Simulation summary

Within transition-state theory on PBEsol, the Mo monomer on Cu(100) with a quarter of the first-layer atoms replaced by Co (remark: not checked against measurements; a lower route may have been missed; functionals disagree on its spin; the added element's arrangement is assumed) is found to have a jump rate per path along the easiest diffusion direction at 25 °C of 2.7e-16 s⁻¹, a jump rate per path along the easiest diffusion direction at 100 °C of 1.4e-10 s⁻¹, a jump rate per path along the easiest diffusion direction at 250 °C of 0.00043 s⁻¹ and a jump rate per path along the easiest diffusion direction at 400 °C of 1.7 s⁻¹.